DFT results

r2SCAN predicts that zinc blende CdS (+1.5% axial strain along [111] at fixed cross-section) has an E(ε) − E(0) of 1.362 meV per atom and a longitudinal stress in uniaxial tension (+) or compression (−) of 1.426 GPa.
LDA gives CaZrP2O8 in P-3m1 a G<sub>VRH</sub> of 48.47 GPa, a polycrystalline Young's modulus (Hill) of 125.1 GPa, a stiffness matrix element C11 of 203.4 GPa, a stiffness matrix element C12 of 96.09 GPa and a stiffness matrix element C13 of 48.32 GPa.
PBEsol gives intermetallic TiIrCuAl<sub>6</sub> in P4mm (remark: without LO-TO splitting) a highest optical phonon frequency at Γ of 385 1/cm.
r2SCAN gives VGe<sub>2</sub> (vanadium germanide) in I4/mmm an atomic volume of 14 Å³/atom.
HSE06 predicts that CaRuN (calcium ruthenium nitride) in P4<sub>2</sub>/mmc has a DOS within ~0.2 eV of E<sub>F</sub> of 0.416 states/eV per atom, a G<sub>VRH</sub> of 70.24 GPa, a polycrystalline Young's modulus (Hill) of 178.9 GPa, a stiffness matrix element C11 of 411.4 GPa, a stiffness matrix element C12 of 83.41 GPa and a stiffness matrix element C13 of 60.23 GPa.
LDA predicts that V2CrS6 in P-31m has a DOS within ~0.4 eV of E<sub>F</sub> of 0.704 states/eV per atom, a spin polarisation near the Fermi level of -5.64 % and a highest spin moment of any atom of 1.855 Bohr magnetons.
HSE06 predicts that SrPdSb (strontium palladium antimonide) in P-6m2 (+1% uniaxial strain parallel to [1-100]) has a DOS within ~0.2 eV of E<sub>F</sub> of 0.454 states/eV per atom, a mean carrier speed at the Fermi energy of 6.516 10⁵ m/s, an E(ε) − E(0) of 0.240 meV per atom and a longitudinal stress in uniaxial tension (+) or compression (−) of 0.283 GPa.
HSE06 predicts that HfZr<sub>4</sub>TaN<sub>6</sub> (hafnium zirconium tantalum nitride) in P3m1 has a DOS within ~0.4 eV of E<sub>F</sub> of 0.235 states/eV per atom.
LDA predicts that B1 ZnS has a largest normal-mode wavenumber at the simulation cell's Brillouin-zone center of 283.1 1/cm.
PBEsol+DMFT gives intermetallic Sc<sub>2</sub>CoAl<sub>8</sub> in P4/mmm a calculated band-gap energy of 0.0 eV.
PBEsol predicts that intermetallic SrLiZn in P4/nmm has a DOS within ~0.2 eV of E<sub>F</sub> of 0.825 states/eV per atom, a G<sub>VRH</sub> of 9.13 GPa, a polycrystalline Young's modulus (Hill) of 24.20 GPa, a stiffness matrix element C11 of 35.19 GPa, a stiffness matrix element C12 of 17.09 GPa and a stiffness matrix element C13 of 19.92 GPa.
optPBE-vdW gives Ag3Al in Cmmm a lowest zone-center optical phonon frequency (negative if imaginary) of 21.86 1/cm.
r2SCAN gives Ca2SiF8 in C2/m a lowest zone-center optical phonon frequency (negative if imaginary) of 99.95 1/cm, a direction-averaged optical dielectric constant of 2.078 and an orientationally averaged refractive index in the long-wavelength limit of 1.442.
MACE-MPA-0 (machine-learned potential) gives LaRh2Zn4 in I4/mmm a stiffness matrix element C44 of 26.48 GPa, a Voigt-Reuss-Hill Poisson ratio ν<sub>VRH</sub> of 0.347, an isotropic aggregate V<sub>P</sub> of 4.242 km/s, a shear sound speed (polycrystalline) of 2.051 km/s and a Debye temperature Θ<sub>D</sub> from the average sound velocity of 266.9 K.
HSE06+D3(BJ) predicts that hexagonal Sb<sub>2</sub>Te in P-3m1 (-0.8% uniaxial strain parallel to [1-100]) has a calculated band-gap energy of 0.0 eV.
HSE06 predicts that δ-AuSn in P63/mmc (-0.5% uniaxial strain along [0001]) (remark: without LO-TO splitting) has a highest optical phonon frequency at Γ of 158 1/cm.